We ran r2SCAN+rVV10 on Al-doped wurtzite Zn0.67Mg0.33O with Al on 8.33% of cation sites and charge-compensating vacancies on 4.17% of cation sites (stress-free, one quasi-random Zn26Mg16Al4O48 cell) and found that its mean Bader charge of O is -1.49 e.
We ran r2SCAN+rVV10 on tetragonal (P42/nmc) Hf0.5Zr0.5O2 (clamped to the polar phase's (101) plane at -3% biaxial strain, in its own lowest orientation, one quasi-random Hf16Zr16O64 cell) and found that its mean Bader charge of O is -1.35 e.